Calculated properties

At the ωB97M-V//ωB97X-D3(BJ) level, gas-phase fragmentation of the SiFClBr$_{2}$⁻ anion to Br⁻ and neutral SiFClBr (remark: not checked against measurements) shows a 0 K dissociation energy of 1.72 eV.
According to rev-vdW-DF2//r2SCAN+rVV10, the reaction [C4H12NSi]* + Ru(PhEt)(Et-chd) → [C4H12NSi]Ru(PhEt)* + Et-chd (Ru(PhEt)(Et-chd) = (1-ethyl-1,4-cyclohexadiene)(ethylbenzene)ruthenium) at a full inhibitor layer of bis(dimethylamino)dimethylsilane (bound by SiMe2(NMe2)2 + H* → SiC4H12N* + C2H7N; 2.1 per nm²), less one molecule per cell, on a-SiO$_{2}$ with an OH site density of 4.1 sites/nm² (1.45 nm² cell) (remark: not checked against measurements; a spectator ligand has slipped on or left its metal; from a constrained structure, not a true saddle; one patch of a glass that a learned potential made; the reference layer relaxed to a lower form; the slab has a lower form; the true top may be higher) has a TS energy relative to separated reactants of 2.60 eV and an energy barrier with respect to the adsorbed state of 3.57 eV.
At the r2SCAN+rVV10 level, wurtzite Al0.67Sc0.33N with Gd on 12.5% of the cation sites (stress-free, one quasi-random Al26Sc16Gd6N48 cell) (remark: not checked against measurements) shows an a-axis lattice constant of 3.367 Å and a c lattice parameter of 5.041 Å.
At the rev-vdW-DF2//r2SCAN+rVV10 level, the reaction Zr* + 4 F* + Al(CH3)3(g) → Zr vacancy + ZrF3(CH3)(g) + AlF(CH3)2(g) at a top Zr atom (originally bonded to 6 F) on β-ZrF4(-111) (1.80 nm² cell) (remark: r2SCAN+rVV10 missed its lab check on which materials etch) shows an energy change of the overall reaction per etched atom of 2.25 eV.
According to HSE06-D3(BJ)//r2SCAN+rVV10, the etch step (*Ge)2(*GeH)Si(OH) + HCl(g) → (*Ge)2(*GeH)SiCl + H2O(g) (HCl replacing OH) on OH/H-terminated Si$_{0.5}$Ge$_{0.5}$(100) (OH on Si and H on Ge in each dimer, alternating sides of the row) (at the Si that starts bonded to O at 1.66, Ge at 2.39, Ge at 2.39 and Ge at 2.46 Å, whose 1.66 Å bond breaks, 1.22 nm² cell) (remark: its k-points omit Γ, so the gap may be too wide; one random arrangement of the alloy) has a calculated electronic gap of the starting thin slab model, counting surface states of 1.89 eV, a vacuum-aligned HOMO level of the starting slab of -4.99 eV, a position of the slab's lowest empty level prior to reaction, with the vacuum level set to zero of -3.10 eV, a calculated transition-state bandgap of the thin slab with surface states of 1.90 eV, a calculated thin-slab E$_{gap}$ incl. surface states after reaction and desorption of any volatile product of 1.91 eV and a position of the slab's highest occupied electronic level after the step and loss of any gaseous product (vacuum level set to zero) of -5.16 eV.
According to rev-vdW-DF2, AlClI$_{3}$ on the mixed aluminum/nickel-terminated NiAl (110) surface (remark: this method missed its lab check; an adsorbate has partly split) has an E$_{f}$ (vs. Al(s), HCl(g), HI(g), H$_{2}$(g)) of -6.29 eV.
According to HSE, Gd on Si's site in ZrSiO4 (I41/amd) (with the pure elements as reservoirs) (remark: the guest's 4f shell is frozen; not checked against measurements) has a midgap formation energy of 3.58 eV, a stable charge state q at midgap E$_{F}$ of -1 e, a formation energy at the VBM for charge state +3 of 1.58 eV, a formation energy at the VBM for charge state +2 of 1.92 eV, a formation energy at the VBM for charge state +1 of 3.26 eV and a formation energy at the VBM for charge state 0 of 5.02 eV.
At the transition-state theory on rev-vdW-DF2//r2SCAN+rVV10 level, the reaction GeH4(g) + Cl* → H* + GeH3Cl(g) (exchange with a surface group; the two bonds swap partners) at a surface Ge atom on Ge(110) surface with Cl termination (1.36 nm² cell) (remark: not checked against measurements; includes the strain of a crowded layer) shows a log₁₀ of the rate of crossing the barrier from the gas, per free site, in s⁻¹, at p = 1 Torr and T = 300 °C of -10.7, a log₁₀ of the rate of crossing the barrier from the gas, per free site, in s⁻¹, at p = 1 Torr and T = 400 °C of -8.6, a log₁₀ of the rate of crossing the barrier from the gas, per free site, in s⁻¹, at p = 1 Torr and T = 500 °C of -7.1, a log10 k$_{ads}$→TS (k in s⁻¹) at 300 °C of -4.3, a log10 k$_{ads}$→TS (k in s⁻¹) at 400 °C of -2.1 and a log10 k$_{ads}$→TS (k in s⁻¹) at 500 °C of -0.4.
At the r2SCAN ΔSCF level, a Zn atom (neighbours O at 1.97, 1.98, 2.16 and 2.33 Å; H at 1.68 Å; nearest metal Zn at 2.85 Å; 1.68 Å from the defect) at interstitial H (charge -1; as H on metal; nearest metals Zn at 1.7 Å, Zn at 1.9 Å, Zn at 2.1 Å, Ga at 2.7 Å and Zn at 2.7 Å) in underdense amorphous InGaZnO$_{4}$ of density 5.53 g/cm³ (remark: not checked against measurements; a learned potential made the glass; usually not the lowest form at this charge; without the cell's charged background, about 0.2 eV higher per unit of positive charge) shows a ΔE$_{B}$(Zn 2p) with respect to the pristine-film Zn average of -0.26 eV.
At the LAK + Boltzmann transport with a constant relaxation time level, orthorhombic Y$_{3}$Pd$_{2}$Si$_{3}$ (Cmcm) (r2SCAN structure, axes a < b < c) (remark: the same calculation in r2SCAN missed its lab check on Hall coefficients for a constant mean free path; so anisotropic that a polycrystal's value can lie far from the mean) shows an ordinary low-field Hall coefficient R$_{H}$ for B ∥ a at 295 K (negative for electrons) of -8.21 ×10⁻¹⁰ m³/C, a 295 K ordinary Hall coeff. (low field, B along b, − for electrons, + for holes) of 7.51 ×10⁻¹⁰ m³/C, an ordinary weak-field Hall coefficient at 295 K with the field along the c axis (negative for electron-like carriers) of 10.2 ×10⁻¹⁰ m³/C and an ordinary ⟨R$_{H}$⟩ (295 K, B → 0, orientation average) of 3.18 ×10⁻¹⁰ m³/C.
According to HSE, interstitial vanadium inside the layer in free-standing monolayer 2H-WSe2 (remark: the same atoms are lower as another defect; such sites, shapes and spins missed their lab check) has a total spin magnetization for charge state -1 of 0.0 Bohr magnetons, a distance from V to the nearest Se atom, charge state q = -1 of 2.43 Å and a V Bader charge, charge state -1 of 1.06 e.
According to RPBE on r2SCAN geometries, Fe diffusion by exchange with a vacancy in cubic copper (Fm$\bar{3}$m) (on Cu's site, paired with a vacancy of Cu) (remark: the same calculation in r2SCAN missed its lab check on differences between solutes) has a diffusion activation energy at the equilibrium vacancy concentration of 1.68 eV and a Q at fixed vacancy concentration of 0.71 eV.
According to r2SCAN with HSE06 band edges, Ce on Ti's site in anatase TiO2 (I41/amd) (with the pure elements as reservoirs) (remark: not checked against measurements) has a midgap formation energy of 0.81 eV and a stable charge state q at midgap E$_{F}$ of 0.00 e.
According to rev-vdW-DF2, Sb substituting for S in free-standing monolayer 1T-SnS$_{2}$ (remark: the same atoms are lower as another defect; such values missed their lab check) has an E(2+/+) - E$_{VBM}$ of -0.20 eV, an E$_{CBM}$ - E(2+/+) of 1.68 eV, a position of the +2/+1 defect transition level relative to E$_{vac}$ of -7.14 eV, an E(+/0) - E$_{VBM}$ of 0.80 eV, an E$_{CBM}$ - E(+/0) of 0.69 eV and a position of the +1/0 defect transition level relative to E$_{vac}$ of -6.15 eV.
According to PBEsol on HSE06 geometries, $\mathrm{Zr_{i}}$ in diamond cubic silicon (charge 0, spin 1, about C3v symmetry, nucleus: Si with 4 Si at 2.31 to 2.47 Å and 1 Zr at 2.53 Å, 2.53 Å from the atom with the most spin, mean of 3 alike) (remark: the ground state is unsure; not fully relaxed) has a net spin within the atom's Voronoi cell of 0.050 electrons.
At the RPBE//rev-vdW-DF2 level, the reaction Al(CH3CH(CH2)CH3)2(EtCp)* → Al(CH3CH(CH2)CH3)(EtCp)* + CH3CH(CH2)CH3* on Al-terminated RuAl(100) (remark: this method puts whole depositions too far uphill) shows a reaction energy at infinite separation of the adsorbed species of -0.12 eV.
According to ωB97X-D3(BJ), gaseous In(OiPr)2⁻ (singlet, anion of: diisopropoxoindium) has a Hirshfeld partial charge on indium of 0.07 e, a least positive Hirshfeld charge on one isopropoxo ligand of -0.56 e and a most positive Hirshfeld charge on one isopropoxo ligand of -0.51 e.
According to optB86b-vdW, AbC AcB-stacked antiparallel bilayer HfSe$_{2}$ (under a vertical pressure of 8 GPa, sites lettered from the bottom, anions in capitals) (remark: not checked against measurements) has a VB edge position relative to E$_{vac}$ on the upper side of -5.553 eV and a conduction band edge with respect to the vacuum level above the slab of -5.115 eV.
At the r2SCAN+rVV10//PBE0-D3(BJ) level, the gas-phase reaction Al(CH3CH(CH2)CH3)2(CH3O) → Al(CH3CH(CH2)CH3)2 + CH3O (remark: not checked against measurements) shows a reaction enthalpy at 298 K of 459.9 kJ/mol.
According to B2GP-PLYP-D3(BJ)//ωB97X-D3(BJ), the gas-phase dissociative electron attachment e⁻ + SbHCl → SbH + Cl⁻ (remark: not checked against measurements) has a thermochemical threshold at 0 K of -0.42 eV.
At the scalar-relativistic ωB97M-V level, a free pair of neutral bromine and strontium atoms (lowest electronic state found, spin-unrestricted) (remark: unlike r2SCAN's) shows a difference between the numbers of majority- and minority-spin electrons at 1.3 Å of 1.
According to r2SCAN+rVV10//rev-vdW-DF2, the reaction Al(CH3)3Cl* + TiCpCl2* → Ti(CH3)CpCl2* + Al(CH3)2Cl* on Al-terminated γ-TiAl(110) (remark: the same calculation in rev-vdW-DF2 missed its lab check; the energy of spin polarization is rev-vdW-DF2's; a lower minimum lies just before the saddle; only an estimate, as no saddle converged; the slab's lower magnetic state isn't used) has an activation energy relative to the separately adsorbed reactants of 1.67 eV.
According to r2SCAN+rVV10//rev-vdW-DF2, SiCl$_{2}$F_ads → SiCl$_{2}$_ads + F_ads on silicon-terminated Mo$_{5}$Si$_{3}$(110) (remark: the same calculation in rev-vdW-DF2 missed its lab check) has a transition-state energy relative to the adsorbed reactant of 0.60 eV.
At the r2SCAN+rVV10 level, polar orthorhombic HfO$_{2}$ (space group 29) with cation-site Be at 3.12% and compensating O vacancies on 1.56% of the O sublattice ((111) film at 0% biaxial strain, one quasi-random Hf31BeO63 cell) (remark: not checked against measurements) shows an ε$_{r}$^S (static, mean) of 20.8, a low-frequency dielectric constant along the growth direction at constant strain of 21.5, an ε$_{∞}$ (mean) of 4.66, an ε$_{11}$^S (static, a = long axis) of 18.4, an ε$_{b}$ at fixed strain (static) of 22.4 and a static k value along the polar c axis at fixed strain of 21.6.